At the DFT (r2SCAN) level, a random solid solution of Nb<sub>1.5</sub>Ta<sub>1.5</sub>B<sub>4</sub> (Immm, no. 71) shows a mixing enthalpy of -2.3 meV/atom, an Ω (regular solution model) of -0.021 eV per shared site, a density ρ of 10.38 g/cm3 and a volume expansion relative to Vegard's rule of 0.0 %.

At the r2SCAN with HSE06 band edges level, a magnesium dopant on an yttrium site in yttrium scandate (Pnma, no. 62) (under the most favorable growth conditions for the defect) shows a defect formation enthalpy with the Fermi energy at midgap of -0.18 eV.

At the r2SCAN+rVV10 with HSE06 band edges level, an interstitial hydrogen atom in pyrophyllite dehydroxylate (Al<sub>2</sub>Si<sub>4</sub>O<sub>11</sub>) (under the most favorable growth conditions for the defect) shows a formation energy (charge +1, Fermi level at VBM) of -1.91 eV and a formation energy (charge -1, Fermi level at VBM) of 5.71 eV.

According to DFT (r2SCAN), a (101) slab of ZrCuSiAs-type LaMnAsO (outermost layer La, subsurface MnO) has a surface relaxation Δz of the outer La atoms (relative to the slab center, outward positive) of -0.21 Å.

At the r2SCAN+U level, the (10-10) surface of MnInO3 (P63cm) (ending in O over MnInO, O and MnInO3) shows a local magnetic moment of the topmost Mn atoms of 3.21 μB.

According to hybrid DFT (HSE06), a complex of a nitrogen dopant on an oxygen site and a gallium dopant on a zirconium site in monoclinic zirconium dioxide has an association energy for E<sub>F</sub> at midgap (> 0 is attractive) of -0.05 eV, an association energy for E<sub>F</sub> at the CBM (> 0 is attractive) of -0.05 eV and an association energy for neutral defects (> 0 is attractive) of 2.32 eV.

According to hybrid DFT (HSE06), a (111) slab of tolovkite (IrSbS) (outermost layer 3 Sb, subsurface S, from the bulk band edges) has an IP of 5.59 eV.

According to r2SCAN with HSE06 band edges, a magnesium vacancy defect in Cu<sub>2</sub>MgSiTeSe<sub>3</sub> (Cm, no. 8) (under the most favorable growth conditions for the defect) (remark: further charges may be stable) has a formation energy (charge +2, Fermi level at VBM) of 2.28 eV, a formation energy (charge -1, Fermi level at VBM) of 1.66 eV and a formation energy (charge -2, Fermi level at VBM) of 2.00 eV.

According to r2SCAN with HSE06 band edges, a cerium dopant on a gallium site in gallium arsenide has a N<sub>unpaired</sub> (q = +1) of 0.00 and a N<sub>unpaired</sub> (q = 0) of 1.

According to hybrid DFT (HSE06), C on N's site in Ga2AlN3 (Imm2) (site 4d at 0 0.16 0.76) has a donor level (+/0) above E<sub>v</sub> of 0.36 eV, a donor level (+/0) below E<sub>c</sub> of 3.40 eV, an acceptor level (0/−) above E<sub>v</sub> of 1.27 eV and an acceptor level (0/−) below E<sub>c</sub> of 2.49 eV.

At the r2SCAN+rVV10 level, the (102) surface of LaAsTe (Pnma) (ending in half a plane of As over Te, from the bulk band edges) shows a CBM depth below vacuum of 4.44 eV.

At the DFT (r2SCAN) level, the (101) surface of Nd3ReO7 (Cmcm) (ending in half a plane of O over O and O) (remark: 4f moments left out) shows a local magnetic moment of the topmost Re atoms of 0.21 μB.

At the DFT (r2SCAN) level, a random solid solution of AlP<sub>1−x</sub>As<sub>x</sub> (x = 0.754) (F-43m, no. 216) shows an average volume per atom of 22.3 Å^3/atom.

According to r2SCAN+rVV10 with HSE06 band edges, a barium interstitial in BaCa<sub>5</sub>Te<sub>6</sub> (C2/m, no. 12) (remark: further charges may be stable) has a N<sub>unpaired</sub> (q = +2) of 0.00, a N<sub>unpaired</sub> (q = +1) of 1 and a N<sub>unpaired</sub> (q = 0) of 2.

According to r2SCAN with HSE06 band edges, antisite sulfur on the zinc sublattice in ordered ZnSe<sub>0.5</sub>S<sub>0.5</sub> (P-4m2, no. 115) has a double donor level (2+/+) above E<sub>v</sub> of 0.00 eV, a double donor level (2+/+) below E<sub>c</sub> of 2.76 eV, a donor level (+/0) above E<sub>v</sub> of 0.47 eV, a donor level (+/0) below E<sub>c</sub> of 2.28 eV, an acceptor level (0/−) above E<sub>v</sub> of 1.69 eV and an acceptor level (0/−) below E<sub>c</sub> of 1.07 eV.

At the r2SCAN+rVV10 level, a random alloy of Cd0.95Sn0.05Se (P63mc) shows an average volume per atom of 28.6 Å^3/atom.